Task: estimate the r2SCAN molecular dynamics result for the recoil ejection of SiI from the surface of (111)-oriented Si slab terminated with one H per top atom and then given 2.6 I-for-H substitutions per nm² (kick along the outward normal to the group SiI as a whole, which has 3 Si-Si bonds to the surface and whose Si lies 2.48 Å below the highest atom, 1.15 nm² cell at 0 K, one trajectory after a recoil of 29.13 eV, the departing fragment being the kicked atoms with any ligands that hung on them, less any that have broken away).
Answer: magnetic moment within the departing fragment's atomic spheres (at 65.32 fs) 0.12 μB

Task: estimate the r2SCAN molecular dynamics result for the recoil ejection of HfF from the surface of bare a-HfO2 modified by 2:1 F-for-O replacement (10.0/nm²) (kick along the outward normal to the group HfF as a whole with ligands that it shared with its neighbours, which has 3 Hf-O, 2 Hf-F and 1 F-Hf bonds to the surface and whose Hf lies 3.39 Å below the highest atom, 1.19 nm² cell at 0 K, one trajectory after a recoil of 18.36 eV, the departing fragment being the kicked atoms with any ligands that hung on them, less any that have broken away) (remark: may be off, as the trajectory didn't conserve energy well; a learned potential made the glass).
Answer: magnetic moment within the departing fragment's atomic spheres (at 129.86 fs) 0.00 μB, magnetic moment within the departing fragment's atomic spheres (at 157.31 fs) 0.00 μB, magnetic moment within the departing fragment's atomic spheres (at 187.69 fs) 0.00 μB, magnetic moment within the departing fragment's atomic spheres (at 219.02 fs) 0.00 μB, magnetic moment within the departing fragment's atomic spheres (at 255.69 fs) 0.00 μB and magnetic moment within the departing fragment's atomic spheres (at 296.16 fs) 0.00 μB